compound; symmetry; method; result; experimental value
CuPt-type In₀.₅Ga₀.₅P; -; GW (G₀W₀@r2SCAN); calculated band gap 1.59 eV; band gap = 1.8 eV (CuPt-ordered, 298 K, approximate, spontaneously ordered sample)
tetragonal Ta₄CrMn₃ intermetallic; P4/mmm, tetragonal; r²SCAN; "reflectance (450 nm) 59 %; reflectance (550 nm) 57 %; reflectance (633 nm) 56 %; reflectance (650 nm) 56 %"; -
monoclinic CuMnP₂S₆; C2, monoclinic; r2SCAN+rVV10; volume 19.7 Å³/atom; -
Nb2V3Pt; P63/mmc; r²SCAN; resistivity times mean free path along worst axis 16.3 ×10⁻¹⁶ Ω m²; -
rhombohedral Ba₂NBr; R3̄m, rhombohedral; r2SCAN+rVV10; "bulk over shear modulus 2.24; longitudinal sound speed 3.66 km/s; transverse sound speed 1.94 km/s; mean sound speed 2.17 km/s; Debye temperature 210 K; minimum lattice thermal conductivity 0.45 W/(m K)"; -
tetragonal TiFe₄Si₃ (titanium iron silicide); P4/mmm, tetragonal; r²SCAN; calculated band gap 0.17 eV; -
monoclinic Cs₃LaBr₆ (cesium lanthanum bromide); C2/c, monoclinic; r2SCAN+rVV10 shifted to the HSE06 gap; "refractive index at long wavelengths 1.72; electronic permittivity 2.96; refractive index at 589 nm 1.75; birefringence at long wavelengths 0.013; birefringence at 589 nm 0.015; Abbe number 35"; -
hexagonal MgAuZn intermetallic; P6̄2m, hexagonal; r²SCAN; "absorption of a small sphere in water (400 to 700 nm) 9.0 μm²/μm³; absorption of a small sphere in water (700 to 1350 nm) 1.7 μm²/μm³"; -
orthorhombic Ca₄Ag₃Al intermetallic; Pmm2, orthorhombic; r²SCAN; "shear modulus 14.3 GPa; Young's modulus 37.9 GPa; Poisson ratio 0.33; density 3.92 g/cm³; hydrostatic bulk modulus 35.2 GPa; universal anisotropy index 1.5"; -
cubic Mg₆Ir₇Al₁₆ intermetallic; Fm3̄m, cubic; r²SCAN; "electrons per atom (filled shells, Ir 5d) 8.3; band centre from the Fermi level (filled shells, Ir 5d) -3.48 eV; electrons per atom (filled shells, Al 3p) 2.4; band centre from the Fermi level (filled shells, Al 3p) -4.28 eV"; -
tetragonal CaZnSbF; P4/nmm, tetragonal; r²SCAN; "nearest neighbours (Ca–F) 2.39 Å; nearest neighbours (Zn–Sb) 2.71 Å"; -
NaAl(CO3)(OH)2; Imma; r²SCAN; calculated band gap 5.81 eV; -